Calculated properties

Within r2SCAN+rVV10, WF6 adsorbed on bare W-terminated WC(0001) (undissociated, 1.14 molecules/nm²) (remark: at best metastable, as a reacted form is lower in r2SCAN+rVV10) is found to have a shortest F-W bond length between adsorbate and surface of 2.10 Å and a largest change in d(W–F) from the free to the adsorbed molecule of 0.178 Å.